[HSE06-D3(BJ) on r²SCAN+rVV10 geometries] a bilayer of GaSe-type GaInS2 (S-In-Ga-S from the bottom) on PtSe2 in AbC CbbC stacking, sites lettered from the bottom, anions in capitals, strained to a common lattice (remark: not checked against measurements): electrostatic potential step (vacuum above minus below) = 443.1 mV
[rev-vdW-DF2] CH3CH2C* → CH3CHC* + H* on the Al-terminated Ni2Al3(10-11) surface: C-H distance in the transition state (breaking bond) = 1.91 Å, magnitude of the transition state's imaginary frequency (rigid slab) = 482 cm-1, net Bader charge on the adsorbate in the transition state = -2.46 e, zero-point correction to the forward barrier = -0.18 eV